DFT results

Task: estimate the r2SCAN+rVV10 result for SbOBr (Pnma).
Answer: net moment 0.0 μB/atom

Task: estimate the r2SCAN+rVV10 result for Ca$_2$Tl$_4$Cs$_3$Cl$_{11}$ (Imm2, no. 44).
Answer: net moment 0.0 μB/atom

Task: estimate the PBE result for Al$_5$RhLu (P4/mmm, no. 123).
Answer: net moment 0.0 μB/atom

Q: What does r2SCAN+rVV10 give for ZnPdSr$_2$Sb$_2$ (P$\bar{6}$m2, no. 187)?
A: The net moment is 0.0 μB/atom.

Q: What does r²SCAN give for AsPSe$_3$ (R3, no. 146)?
A: The net moment is 0.0 μB/atom.

Q: What does r²SCAN give for NaK$_2$BP$_2$ (Immm, no. 71)?
A: The net moment is 0.0 μB/atom.

Task: estimate the r2SCAN+rVV10 result for Mg$_4$As$_2$Se (R$\bar{3}$m, no. 166).
Answer: net moment 0.0 μB/atom

Task: estimate the r2SCAN+rVV10 result for Ac2MgTe7 (Cmmm).
Answer: net moment 0.0 μB/atom

Task: estimate the r²SCAN result for Ir$_7$Sc$_4$Si$_6$ (Im$\bar{3}$m, no. 229).
Answer: net moment 0.0 μB/atom

Task: estimate the r²SCAN result for Ga$_2$TeSe$_2$ (Cc, no. 9).
Answer: net moment 0.0 μB/atom

Q: What does r2SCAN+rVV10 give for AgYCa$_2$Se$_4$ (Cmmm, no. 65)?
A: The net moment is 0.0 μB/atom.

Task: estimate the r2SCAN+rVV10 result for CdBa$_2$O$_2$F$_2$ (I4/mmm, no. 139).
Answer: net moment 0.0 μB/atom

Q: What does r²SCAN give for LaSb$_2$O$_4$Cl (P4/mmm, no. 123)?
A: The net moment is 0.0 μB/atom.

Q: What does r2SCAN+rVV10 give for Ga$_2$ScCl$_4$F (P4/mmm, no. 123)?
A: The net moment is 0.0 μB/atom.

Q: What does r2SCAN+rVV10 give for TiOF$_2$ (titanium oxydifluoride) (Cmcm, no. 63)?
A: The net moment is 0.0 μB/atom.

Task: estimate the r²SCAN result for La$_4$Ge$_3$ (I$\bar{4}$3d, no. 220).
Answer: net moment 0.0 μB/atom